In3Al4GaAs8 (space group Amm2) | r²SCAN (remark: doubtful: it includes the strain energy of another functional's geometry) | mixing enthalpy with respect to Amm2 In3Ga5As8 and Amm2 In3Al5As8: -0.175 meV atom⁻¹